Simulation summary

Mo2Ga2C [P6_3/mmc] | r2SCAN | vibrational free energy F_vib at T = 50 K 48 meV per atom | vibrational free energy F_vib at T = 100 K 45 meV per atom | vibrational free energy F_vib at T = 200 K 31 meV per atom | vibrational free energy F_vib at T = 298 K 7 meV per atom | vibrational free energy F_vib at T = 600 K -105 meV per atom | vibrational free energy F_vib at T = 1000 K -311 meV per atom
double perovskite barium holmium niobate, electrons in the conduction band | HSE06 | Seebeck coefficient (1e+18 cm⁻³ doping, 600 K) -729 μV/K | Seebeck coefficient (1e+19 cm⁻³ doping, 600 K) -531 μV/K | Seebeck coefficient (1e+20 cm⁻³ doping, 600 K) -333 μV/K | Seebeck coefficient (1e+21 cm⁻³ doping, 600 K) -141 μV/K
BaI2·2H2O [C2/c] | r2SCAN | static dielectric constant κ 9.4
α-NaFeO2-type SrHfN2 [R-3m], valence-band holes | HSE06+SOC | (PF/τ)_max (300 K) 5.7 ×10¹⁰ W/(m K² s) | (PF/τ)_max (600 K) 25 ×10¹⁰ W/(m K² s) | (PF/τ)_max (900 K) 57 ×10¹⁰ W/(m K² s)
ordered CuGaTe0.5S1.5 [C2] | r2SCAN | static dielectric constant κ 11.1
CaCuO2 [Cmcm], at 300 kelvin | r2SCAN | median mean free path (MFP) of heat-conducting phonons 19 nm | median vg (heat carriers) 3.9 km/s | median heat-carrier lifetime 4.9 ps
CoIn3 [P4_2/mnm] | r2SCAN | phonon energy at 50% accumulation of the 77 K electrical resistivity 9.7 meV
Ba3In2O5Se [P4/mmm], valence-band holes | r2SCAN+SOC (remark: The undoped crystal's own electrons and holes change the coefficient by 10 μV/K or more up to 10¹⁹ per cm³ at 900 K, and the second set's often at heavier doping and lower temperature too. Those values hang on the gap, and on giving electrons and holes the same relaxation time. r2SCAN usually makes a gap too narrow. HSE06 gives these bands a gap of 1.31 eV) | (PF/τ)_max (300 K) 4.5 ×10¹⁰ W/(m K² s) | (PF/τ)_max (600 K) 16 ×10¹⁰ W/(m K² s) | (PF/τ)_max (900 K) 28 ×10¹⁰ W/(m K² s)